First-principles data

According to r2SCAN+rVV10, amorphous 31.7B2O3–56.1ZnO–12.2P2O5 (mol%) (remark: a learned potential made the glass) has a mass density (ρ) of 3.346 g/cm³, an elastic modulus (E) of 53.5 GPa, a mean cation coordination number of 3.79, an avg. bond length of 1.685 Å and a formation energy relative to the pure elements of -2.21 eV per atom.